Computed values

Formula; Method; Specific interface energy γi [J m-2]
europium contact on gallium nitride (101̄0); r2SCAN; -0.37
titanium monoboride contact on SiGe (110); r2SCAN; 1.33